Formula	Space group	Case	Functional	Remark	Lowest principal value of the saddle's elastic dipole less the ground state's orientation average (positive if it expands the crystal) [eV]	Middle principal value of the saddle's elastic dipole less the ground state's orientation average (positive if it expands the crystal) [eV]	Highest principal value of the saddle's elastic dipole less the ground state's orientation average (positive if it expands the crystal) [eV]
rutile SnO2	P42/mnm	Mn migration by the interstitial mechanism, path: the lowest for long-range travel along one line, charge +3	PBEsol	the supercell may bias an open shell's anisotropy; not checked against measurements	0.5	2.3	2.3
alpha-Al2O3	R-3c, No. 167	silver interstitial migration, path: the lowest for long-range travel within one plane, charge +1	r2SCAN	a rival form or path lies close; not checked against measurements	-7.2	-2.8	9.5
HfO2	Pca21	In migration by the interstitial mechanism, path: the lowest for long-range travel along one line, charge +1	r2SCAN	a rival form or path lies close; not checked against measurements	-3.6	3.1	20.6
3C-SiC	-	arsenic interstitial migration, path: the lowest for long-range travel, charge +1	PBEsol	a change of spin could lower the barrier; a rival form or path lies close; not checked against measurements	-19.0	-14.1	8.5
zinc-blende BAs	-	hydrogen interstitial migration, path: the lowest for long-range travel, charge +1	PBEsol	not checked against measurements	-5.1	-2.3	-1.3
diamond-cubic Ge	-	potassium interstitial migration, path: the lowest for long-range travel, charge +1	r2SCAN	this method missed its lab check	-10.2	8.1	8.1
body-centered cubic Nb	-	nitrogen interstitial migration, path: the lowest for long-range travel	r2SCAN	an unconfirmed saddle; the same calculation in PBEsol missed its lab check	-1.0	4.4	4.4
hexagonal La2O3	P-3m1	Mg migration by the vacancy mechanism, path: the lowest for long-range travel within one plane, on La's site, paired with a vacancy of La, charge -4	PBEsol	the pair may not be bound; a rival form or path lies close; not checked against measurements	-6.3	-1.4	10.4
diamond cubic Si	Fd-3m, No. 227	migration of the As_{Si}–V_{Si} pair, path: the lowest for long-range travel, charge 0	r2SCAN	a rival form or path lies close; this method missed its lab check	-19.6	-2.1	2.9
wurtzite GaN	-	gold interstitial migration, path: the lowest for long-range travel within one plane, charge +1	HSE06	not checked against measurements	-8.4	-0.8	13.8
m-ZrO2	-	migration of the C_{O}–V_{O} pair, path: the lowest for long-range travel along one line, charge 0	HSE06	not checked against measurements	-13.3	14.8	19.6
CuAu-I ordered GaInAs2	-	hydrogen interstitial migration, an ordered alloy, path: the lowest for long-range travel along one line, charge +1	PBEsol	a rival form or path lies close; not checked against measurements	-7.4	-1.2	-1.0
rock-salt TiN	-	migration of the O_{N}–V_{N} pair, path: the lowest for long-range travel	r2SCAN	a rival form or path lies close; not checked against measurements	5.7	8.2	19.6
zinc-blende ZnS	F-43m	P migration by the interstitial mechanism, path: the lowest for long-range travel, charge -1	PBEsol	a rival form or path lies close; not checked against measurements	-6.4	1.4	4.3
ZrSiO4	I4_1/amd, No. 141	carbon interstitial migration, path: the lowest for long-range travel along one line, charge +4	HSE06	a rival form or path lies close; not checked against measurements	-11.6	5.6	10.8
rock-salt MgO	-	hydrogen interstitial migration, path: the lowest for long-range travel, charge +1	r2SCAN	a rival form or path lies close; not checked against measurements	-6.4	-2.4	7.4
Ta	Im-3m	Au migration by the vacancy mechanism, path: the lowest for long-range travel, on Ta's site, paired with a vacancy of Ta	PBEsol	this method missed its lab check	-0.4	3.8	3.8
beta-Ga2O3	C2/m, No. 12	bromine interstitial migration, path: the lowest for long-range travel along one line, charge +1	PBEsol	not a true saddle in this method; not checked against measurements	-9.6	-5.1	2.7
anatase TiO2	I4_1/amd, No. 141	indium interstitial migration, path: the lowest for long-range travel, charge +3	r2SCAN	not checked against measurements	-19.7	-5.4	1.8
fcc Al	-	migration of the Sn_{Al}–V_{Al} pair, path: the lowest for long-range travel	RPBE	the same calculation in PBEsol missed its lab check	-0.3	1.4	4.6
fcc Ir	-	migration of the Zn_{Ir}–V_{Ir} pair, path: the lowest for long-range travel	RPBE	the same calculation in PBEsol missed its lab check	-2.7	3.1	14.3
rhombohedral AlLaO3	R-3c, No. 167	hydrogen interstitial migration, path: the lowest for long-range travel, charge +1	PBEsol	rough, as the host's stress is far from linear; a rival form or path lies close; an unconfirmed saddle; not checked against measurements	-5.4	1.6	6.4
α-quartz SiO2	P3_221, No. 154	fluorine interstitial migration, path: the lowest for long-range travel along one line, charge -1	PBEsol	a rival form or path lies close; not checked against measurements	-5.6	-1.8	4.5
MnP-type NiSi	-	migration of the Ag_{Ni}–V_{Ni} pair, path: the lowest for long-range travel	PBEsol	a rival form or path lies close; not checked against measurements	3.3	5.8	8.0
zinc-blende GaP	F-43m	Si migration by the interstitial mechanism, path: the lowest for long-range travel, charge 0	PBEsol	a rival form or path lies close; not checked against measurements	-5.5	-2.1	0.2
hcp Ru	P63/mmc	Ge migration by the vacancy mechanism, path: the lowest for long-range travel, on Ru's site, paired with a vacancy of Ru	PBEsol	a rival form or path lies close; this method missed its lab check	-1.8	2.6	12.3
diamond (C)	-	aluminum interstitial migration, path: the lowest for long-range travel, charge +3	r2SCAN	this method missed its lab check	-19.2	16.2	16.2
Ni	Fm-3m	O migration by the interstitial mechanism, path: the lowest for long-range travel	RPBE	a rival form or path lies close; this method missed its lab check	-6.4	2.9	2.9
HfZrO4	Pc	Ag migration by the interstitial mechanism, an ordered alloy, path: the lowest for long-range travel along one line, charge +2	r2SCAN	a rival form or path lies close; the supercell may bias an open shell's anisotropy; not checked against measurements	-5.4	3.3	16.9
wurtzite AlN	P63mc	Ge migration by the vacancy mechanism, path: the lowest for long-range travel within one plane, on Al's site, paired with a vacancy of Al, charge -2	HSE06	a rival form or path lies close; not checked against measurements	-12.9	0.2	5.8
rutile GeO2	P42/mnm	Si migration by the interstitial mechanism, path: the lowest for long-range travel along one line, charge +4	PBEsol	not checked against measurements	-0.5	-0.5	1.6
bcc W	-	migration of the Co_{W}–V_{W} pair, path: the lowest for long-range travel	RPBE	the same calculation in PBEsol missed its lab check	-5.2	2.1	2.5